Computed values

MACE-MPA-0 (machine-learned potential) predicts that CsRbThSnS4 (P2/m) has a lowest optical phonon frequency at Γ (imaginary shown as negative) of 21.66 cm^-1. MS1 gives Rh5Nb (Cmmm, no. 65) ((001) biaxial strain, ε = +2.4%) an average DOS within approximately ±0.2 eV of the Fermi level of 0.744 states/eV per atom. PBEsol+SOC gives AuCuDy2 (Fm-3m, no. 225) an average DOS within approximately ±0.2 eV of the Fermi level of 3.948 states/eV per atom, a largest atomic spin magnetic moment of 4.502 Bohr magnetons and a maximum on-site orbital magnetic moment (absolute value) of 2.893 Bohr magnetons. HSE06 predicts that Y2C3N6 (C2/m) (-1.5% biaxial strain in the (001) plane) has a calculated minimum direct energy gap of 3.761 eV, an E_strain of 3.118 meV atom⁻¹ and a mean in-plane stress σ_∥ (positive = tensile) of -2.681 GPa. MACE-MPA-0 (machine-learned potential) gives Cu4IrNb (F-43m, no. 216) a Hill shear modulus of 89.65 GPa, an isotropic Young's modulus in the Voigt–Reuss–Hill (VRH) scheme of 238.3 GPa, a C11 of 374.0 GPa, a C12 of 161.0 GPa, a C44 of 79.89 GPa and a Voigt-Reuss-Hill Poisson ratio ν_VRH of 0.329. PBEsol on HSE06 bands + SOC gives Cd2SSe (R3m) (remark: doubtful) a directionally averaged electron mobility at 300 K of 541.1 cm² V⁻¹ s⁻¹, an in-plane (basal) electron mobility at 300 K of 545.6 cm² V⁻¹ s⁻¹, a 300 K electron mobility along the crystallographic c-axis of 532.0 cm² V⁻¹ s⁻¹, a directionally averaged electron mobility in the plane of the applied strain at T = 300 K of 545.6 cm² V⁻¹ s⁻¹, an electron mobility μ_⊥ (perpendicular to the strained plane, T = 300 K) of 532.0 cm² V⁻¹ s⁻¹ and an orientation-averaged mobility of holes at 300 K of 52.35 cm² V⁻¹ s⁻¹. PBEsol predicts that NiTiSb (P4/nmm, no. 129) has a calculated bandgap energy of 0.0 eV. HISS predicts that ScBaP (P4/nmm, no. 129) has an average DOS within approximately ±0.4 eV of the Fermi level of 0.464 states/eV per atom. PBEsol gives Ag5CaSi (P4/mmm, no. 123) a V/N of 19 Å3/atom. LDA predicts that BaSbAsO6 (P312, no. 149) has a C33 of 134.7 GPa, a C44 of 42.37 GPa, a Voigt-Reuss-Hill Poisson ratio ν_VRH of 0.308, an isotropic aggregate V_P of 5.652 km s⁻¹, a transverse wave speed c_T in a polycrystalline solid of 2.980 km s⁻¹ and a Debye temperature from elastic constants of 409.7 K. r2SCAN predicts that TlCo3Mn2 (Cmmm, no. 65) has a formation enthalpy of 0.2 eV/atom. r2SCAN+D3(BJ) gives VS2 (R3m, no. 160) (-2.4% axial strain in the [1-100] direction) a ⟨ε_⊥⟩ of 0.551 %. DD-PBE0 gives H4SnP2F2 (C2/m) a calculated minimum direct energy gap of 3.052 eV. PET-OMAD-S (machine-learned potential) predicts that Al3GaSbAs3 (R3m, no. 160) (remark: without LO-TO splitting) has a top zone-centre optical mode of 357 cm^-1. r2SCAN+SOC gives Ru3Mo2Ti (P4/mmm, no. 123) a V/N of 15 Å3/atom. vdW-DF2 predicts that Pd2PtSn (P4/mmm) (-4.5% biaxial strain in the (001) plane, other dimensions held) has a lowest optical phonon frequency at Γ (imaginary shown as negative) of 82.77 cm^-1. r2SCAN predicts that Ag2Ba2S2Se (C2/m, no. 12) has a static dielectric constant κ of 12. r2SCAN+rVV10 gives Si2STe3 (Cm, no. 8) a V/N of 33 Å3/atom. HSE06 predicts that HgPb6S6Se (R3m, no. 160) (remark: without LO-TO splitting) has a top zone-centre optical mode of 252 cm^-1. PET-OMAD-S (machine-learned potential) gives Zn2RuLu (I4/mmm, no. 139) a C44 of 67.93 GPa, a Voigt-Reuss-Hill Poisson ratio ν_VRH of 0.364, an isotropic aggregate V_P of 4.165 km s⁻¹, a transverse wave speed c_T in a polycrystalline solid of 1.928 km s⁻¹ and a Debye temperature from elastic constants of 257.9 K. r2SCAN gives MnHgSe2 (R3m, no. 160) (remark: not the ground state) a magnetic moment of 1.2 μB per atom. HISS gives Zr3Ag (I4/mmm, no. 139) (remark: without LO-TO splitting) a top zone-centre optical mode of 193 cm^-1. MACE-MPA-0+D3(BJ) (machine-learned potential) predicts that AsSeI (P21/m) has a lowest optical phonon frequency at Γ (imaginary shown as negative) of 65.11 cm^-1. SCAN+rVV10 predicts that CuAuSi (F-43m, no. 216) has a formation enthalpy of -0.1 eV/atom.